First-principles data

HSE06 predicts that the (11-20) facet of IrB (iridium monoboride) in P-6m2, #187 (7.5 Å film) has a near-Fermi-level density of states (DOS, window half-width ≈ 0.2 eV) of 0.302 states/eV per atom.

HSE06 gives a (101)-oriented film of Sc2Sb (about 7 Å thick, with Cu for the outermost Sc) a near-Fermi-level density of states (DOS, window half-width ≈ 0.2 eV) of 0.245 states/eV per atom.